Formula & Space group & Case & Theory & Remark & Result \\
\hline
Sn2Pb3CdS6 & #6 & pressure: 6 GPa & SevenNet-0 (machine-learned potential) & without LO-TO splitting & highest zone-center phonon frequency 256 cm-1 \\
OsSi4P4 & #1 & +3% uniaxial strain parallel to [010] & r2SCAN & - & computed smallest direct gap 2.024 eV \\
WZn & P21/m & - & AM05 & doubtful & mean Fermi velocity 4.984 10⁵ m/s \\
HfYB4 & #191 & periodic 1/1 multilayer & PBEsol & - & density of states within about 0.4 eV of the Fermi level 0.226 states/eV per atom; shear modulus (Hill average) 207.9 GPa; Young's modulus (Hill average) 470.4 GPa; elastic constant C11 505.8 GPa; elastic constant C12 47.89 GPa; elastic constant C13 101.3 GPa \\
AlGa2CdBa & #119 & - & HSE06 & - & elastic constant C33 94.73 GPa; elastic constant C44 49.66 GPa; Poisson's ratio (Hill average) 0.188; longitudinal speed of sound in a polycrystal 4.235 km/s; transverse speed of sound in a polycrystal 2.626 km/s; elastic Debye temperature 299.4 K \\
GeBi2Te4 & R3m & - & r2SCAN+rVV10 & - & lowest optical phonon at the zone centre (negative if imaginary) 32.47 cm⁻¹ \\
BeCd4S4Se & #160 & - & r2SCAN+SOC & doubtful: it includes the strain energy of another functional's geometry & formation energy -0.79 eV/atom \\
InAgNi & #74 & - & SevenNet-0 (machine-learned potential) & - & shear modulus (Hill average) 30.59 GPa; Young's modulus (Hill average) 81.71 GPa; Poisson's ratio (Hill average) 0.336; longitudinal speed of sound in a polycrystal 3.849 km/s; transverse speed of sound in a polycrystal 1.913 km/s; elastic Debye temperature 241.1 K \\